SiO2 in I41/amd was studied in SevenNet-0 (machine-learned potential), where its energy relative to the C2/c phase equals 256.2 meV atom⁻¹.